Computed values

rhombohedral VI3 [R-3] (kelvin: 600) was studied in PBEsol+DMFT on the frontier bands at 600 K, paramagnetic, where its paramagnetic bandgap E_g from DMFT in the frontier-band subspace equals 1.1 eV, its lasting local magnetic moment from dynamical mean-field theory for the frontier bands equals 2 μB and its instantaneous on-site magnetic moment along a single axis from dynamical mean-field theory applied to the frontier bands equals 2 μB. When VI3 (phase not stated) is measured, the band gap is 0.7 eV.